First-principles data

Within TASK, interstitial H near the interface of SiO2 on Si(001) (model 3) (5.6 Å into the amorphous SiO2 from interface 1, bonded to 1 O at charge +1, bonded to 1 Si at charge -1) (remark: one site in one model; shallow levels aren't counted; its depth differs with its charge) is found to have a ground-state charge state in the p-type limit (EF at the Si VBM) of 1 e and a stable charge state at the Si CBM of -1 e.